Calculated properties

crystal & symmetry & system & theory & remark & result \\
\hline
Si2 W1 & I4/mmm & B at an interstitial site & RPBE & not checked against measurements; may not be converged with the cell's size & formation energy relative to that of B's most stable site (extreme W-rich limit, where a native defect costs no energy) 2.78 eV; formation energy relative to that of B's most stable site (extreme Si-rich limit, where a native defect costs no energy) 0.36 eV; formation energy relative to that of B's most stable site (chemical potentials midway between their two extremes) 1.56 eV \\
β-Ga2O3 & C2/m & As on O's site, in its lowest form at each charge & DD-r²SCAN & not checked against measurements & relaxation volume (charge +1, Fermi level at the valence band top) 17.5 Å³; relaxation volume (charge +1, Fermi level at the conduction band bottom) 24.6 Å³; slope of the formation energy with tensile biaxial strain in the (001) plane (charge +1, Fermi level at the valence band top) -438 meV/%; slope of the formation energy with tensile strain under uniaxial stress along [100] (charge +1, Fermi level at the valence band top) -133 meV/% \\
bare NiAl(110) & - & surface Ni atom (bonded to 6 Al and 4 Ni, and to Ti of the adsorbate; 0.3 Å below the adsorbate-free surface's top heavy atom) beside intact adsorbed Ti(OMe)4, coverage 1.08 per nm² & RPBE ΔSCF on r²SCAN+rVV10 geometries & its lab check passed, but had no case like this & core-level Ni 2p3/2 binding energy (from the Fermi level, calibrated to one measured line) 853.33 eV; core-level Ni 2p3/2 binding-energy shift (relative to the substrate's own line) 0.46 eV \\
In-Ga-Zn oxide (amorphous, 5:1:3 metal atomic ratio) & - & Ga atom (neighbours O at 1.89, 1.91, 1.98 and 2.11 Å; H at 1.61 Å; nearest metal In at 2.99 Å; 1.61 Å from the defect) at an O vacancy holding one H (charge -1; as H on metal; the missing O was bonded to 1 Ga and 2 Zn; nearest metals In at 1.6 Å, In at 1.8 Å, Zn at 1.9 Å, Zn at 3.5 Å and In at 3.6 Å) & HSE06 ΔSCF on r²SCAN geometries & not checked against measurements; a learned potential made the glass; it may ionize in a larger cell; metals trap two of the electrons, and in HSE06 such forms are almost never as stable as charge +1; without the cell's charged background, about 0.2 eV higher per unit of positive charge & core-level Ga 2p binding-energy shift (relative to its element's mean in the defect-free film) 0.35 eV \\
wurtzite AlN & P63mc & O on N's site next to interstitial H, charge +1, spin 1/2, about Cs symmetry, nucleus: Al with 4 N at 1.88 to 1.90 Å, 4.01 Å from the atom with the most spin & HSE06 & this charge is never the stable one; the isotropic part lacks core polarization & principal ²⁷Al hyperfine value (smallest in size) 18.5 MHz; principal ²⁷Al hyperfine value (middle in size) 18.5 MHz; principal ²⁷Al hyperfine value (largest in size) 25.0 MHz \\
Mg-doped CaTiO$_{3}$ perovskite (1 Mg replacing Ca per 8 f.u.) & - & stress-free, space group Pm, pseudocubic axes a ≤ b ≤ c & PBEsol & not checked against measurements; includes local shifts around the defects & mean polar displacement of Ti along a 0.004 Å; mean polar displacement of Ti along b 0.000 Å; mean polar displacement of Ti along c 0.085 Å \\
gas-phase dissociation GaMe2(OSiH3) → GaMe(OSiH3) + CH3 & - & - & PBE0-D3(BJ)//ωB97X-D3(BJ) & not checked against measurements & bond dissociation energy at 0 K 3.09 eV \\
IrO$_{3}$ on Ir(111) & - & - & detailed balance with unit sticking on optB88-vdW//rev-vdW-DF2 & the same calculation in rev-vdW-DF2 missed its lab check on binding energies & log10 of the desorption rate constant in s⁻¹ (200 °C) -14.6; log10 of the desorption rate constant in s⁻¹ (300 °C) -9.0; log10 of the desorption rate constant in s⁻¹ (400 °C) -5.0 \\